DFT results

When conversion of surface-bound cyclo[CCCHCHCHCH] to cyclo[CCCCHCHCH] by O adatoms, with OH* as co-product, on Ir(211) is calculated with optB88-vdW//rev-vdW-DF2 (remark: not checked against measurements), the reaction energy for separately adsorbed reactants and products is 0.14 eV.
We ran optB88-vdW//rev-vdW-DF2 on the reaction Rh(C2H4)2(Cp)* + H* → Rh(C2H4)2* + CpH* on Rh(211) (remark: this method puts whole depositions too far uphill; a pose with a barely broken bond is lower) and found that its reaction energy for separately adsorbed reactants and products is -1.39 eV.
When the reaction Ru(CH3)Cp(CO)2* + H* → Ru(CH3)(CO)2* + CpH* on Ru(0001) is calculated with optB88-vdW//rev-vdW-DF2 (remark: this method puts whole depositions too far uphill), the reaction energy for separately adsorbed reactants and products is -0.28 eV.
When dissociation of adsorbed SiFI3 into SiFI2* and I* on Si-terminated Mo3Si(110) is calculated with RPBE//rev-vdW-DF2 (remark: not checked against measurements), the reaction energy for separately adsorbed reactants and products is -0.67 eV.
When the reaction PH3 → PH2* + H* (with the H going to the surface's O, opening one of the surface's Si-O bonds) on dried amorphous SiO2 with 1.4 × 10¹⁴ free OH/cm² and strained, exposed surface Si (1.45 nm² cell) is calculated with optB88-vdW//r2SCAN+rVV10 (remark: not checked against measurements; one patch of a glass that a learned potential made; the slab has a lower form), the ΔE, separated reactants → adsorbed products is -1.17 eV.
We ran optB88-vdW//rev-vdW-DF2 on the reaction Ta((CH3)3CN)(N(CH3)2)3* → Ta(CH3C(CH2)(CH3)N)(N(CH3)2)3* + H* on Al-terminated Al3Ta(110) (remark: this method puts whole depositions too far uphill) and found that its reaction energy for separately adsorbed reactants and products is 0.14 eV.
When the reaction H* + H* → H2(g) (recombinative desorption) at two neighbouring top atoms (Si-H and Si-H) on H-covered Si(111) (1.15 nm² cell) is calculated with HSE06-D3(BJ)//r2SCAN+rVV10 (remark: not checked against measurements), the E_rxn to fully separated products is 2.33 eV, the energy change of reaction up to the adsorbed products is 2.26 eV and the desorption energy of the gaseous product is 0.07 eV.
We ran PBE0-D3(BJ) on r2SCAN+rVV10 geometries on the reaction Si-O + HBr → Si-Br + H-O of one molecule with one Si-O bond in methylated silica glass (SiCOH) with three Si atoms for every two methyl groups (simulation cell Si27C18O45H54) (at one 1.64 Å bond picked for a low product, with the attacked Si bonded to 3 O and 1 C, and the leaving O to 2 Si at an angle of 134° to the bond) (remark: the same calculation in r2SCAN+rVV10 missed its lab check on reaction energies; the glass is a bond-switching model) and found that its reaction energy ΔE referenced to the isolated molecule and the bare glass, negative if favorable is -0.27 eV.
When the reaction [Cl]* + Ru(EtCp)2 → EtCp* + [Cl]Ru(EtCp) (Ru(EtCp)2 = bis(ethylcyclopentadienyl)ruthenium) at a full inhibitor layer of trichloro(propyl)silane (bound by Si(nPr)Cl3 → SiC3H7Cl2* + Cl*; 2.0 per nm²), less one molecule per cell, on bare (111) face of copper (1.48 nm² cell) is calculated with optB88-vdW//r2SCAN+rVV10 (remark: not checked against measurements), the overall reaction energy, separated reactants to separated products is 1.70 eV.
When the reaction Si-O + HBr → Si-Br + H-O of one molecule with one Si-O bond in phosphosilicate glass (P/Si molar ratio 0.125, simulated as Si32P4O74) (lowest found in a search over such bonds) is calculated with rev-vdW-DF2 on r2SCAN+rVV10 geometries (remark: the same calculation in r2SCAN+rVV10 missed its lab check on reaction energies; the glass is a bond-switching model), the reaction energy ΔE referenced to the isolated molecule and the bare glass, negative if favorable is -0.09 eV.
We ran optB88-vdW//rev-vdW-DF2 on SiFCH3(ads) → CH3(ads) + SiF(ads) on IrSi(011) with Si termination, axes b < a < c (remark: not checked against measurements) and found that its reaction energy for separately adsorbed reactants and products is 0.18 eV.
We ran rev-vdW-DF2//r2SCAN+rVV10 on the reaction Ge (adatom) + Ga (top layer) → Ge (top layer) + Ga (adatom) (an adatom's exchange into the top layer) on bare GaN(10-10) surface (1.32 nm² cell) (remark: not checked against measurements) and found that its energy of the products relative to the reactants is -0.63 eV.
We ran rev-vdW-DF2 on MoO(NH3)Cl3* → MoO(NH2)Cl3* + H* on the Mo/N-terminated β-Mo2N(001) surface (remark: this method puts whole depositions too far uphill) and found that its reaction energy for separately adsorbed reactants and products is -0.16 eV.
When the reaction NH2* + NH* → NH3* + N* on N-terminated ε-TaN(10-11) is calculated with r2SCAN+rVV10//rev-vdW-DF2 (remark: not checked against measurements), the reaction energy for separately adsorbed reactants and products is 1.27 eV.
When the reaction Ge-H* + SiH3Cl → Ge-SiH2Cl* + H2 on Ge(100)-(2×1), with one H on each dimer atom (1.28 nm² cell) is calculated with r2SCAN+rVV10 (remark: not checked against measurements), the ΔE, separated reactants → adsorbed products is -0.43 eV, the overall reaction energy, separated reactants to separated products is -0.37 eV and the desorption energy of the gaseous by-product is 0.05 eV.
We ran HSE06-D3(BJ)//r2SCAN+rVV10 on the etch step *Zn + *OH + HCl(g) → *Zn-Cl + H2O(g) (HCl turning OH into H2O, with its Cl going to Zn; once the site has reacted with 1 HCl) on bare a-InGaZnO4 (1.16 nm² cell) (remark: not checked against measurements; one patch of a glass that a learned potential made) and found that its overall reaction energy, separated reactants to separated products is 0.31 eV.
We ran HSE06-D3(BJ)//r2SCAN+rVV10 on the reaction Si (adatom) + In (top layer) → Si (top layer) + In (adatom) (an adatom's exchange into the top layer) on clean InN(10-10) (1.61 nm² cell) (remark: not checked against measurements; a carrier lies partly on the slab's underside; its electronic state is in doubt) and found that its energy of the products relative to the reactants is -2.57 eV.
We ran optB88-vdW//rev-vdW-DF2 on cyclo[C(CH2CH3)(SiI2)CHCHCHCH]* decomposition to (EtCp)* and SiI2* over Ni-terminated δ-Ni2Si(100) (indexed with b < a < c) (remark: not checked against measurements; a bond is so stretched that an adsorbate may be little more than its pieces) and found that its reaction energy for separately adsorbed reactants and products is -0.56 eV.
We ran rev-vdW-DF2//r2SCAN+rVV10 on the reaction O-H* + Ru(tmm)(CO)3 → O-Ru(CO)3(tmm·H)* (Ru(tmm)(CO)3 = tricarbonyl(trimethylenemethane)ruthenium) at a full inhibitor layer of acetylacetone (enol) (bound by Hacac + OH* → C5H7O2* + H2O; 2.8 per nm²), less one molecule per cell, on wz-CoO(0001) with 5.7 bridging OH nm⁻², as a model of the native oxide on cobalt (1.40 nm² cell) (remark: not checked against measurements; other bonds change too; this method nearly closes the oxide's gap) and found that its ΔE, separated reactants → adsorbed products is -0.37 eV.
We ran r2SCAN+rVV10//rev-vdW-DF2 on the reaction CH3NCNCH2* → CH3NCN* + CH2* on Si-terminated CoSi2(111) (remark: not checked against measurements) and found that its reaction energy for separately adsorbed reactants and products is -0.33 eV.
We ran r2SCAN+rVV10//rev-vdW-DF2 on the reaction SiBr* → Br* + Si* on Si/Ti-terminated C54-TiSi2(131) (axes a < b < c) (remark: not checked against measurements) and found that its reaction energy for separately adsorbed reactants and products is -1.57 eV.
When the reaction O-H* + SiH4 → O-SiH3* + H2 on amorphous Si2N2O surface terminated with 1.7 NH2, 3.4 OH and 3.4 NH groups per nm² (1.18 nm² cell) is calculated with optB88-vdW//r2SCAN+rVV10 (remark: not checked against measurements; its edge-sharing tetrahedra may be unusually reactive; one patch of a glass that a learned potential made; the slab has a lower form), the overall reaction energy, separated reactants to separated products is -1.07 eV.
We ran rev-vdW-DF2 on the reaction SiHF* → SiF* + H* on Si-terminated hexagonal MoSi2(10-11) (remark: not checked against measurements) and found that its reaction energy for separately adsorbed reactants and products is -0.44 eV.
We ran optB88-vdW//rev-vdW-DF2 on the elementary step CH3NHC* + * → CH3NC* + H* on Mo(110) (remark: not checked against measurements) and found that its reaction energy for separately adsorbed reactants and products is -0.66 eV.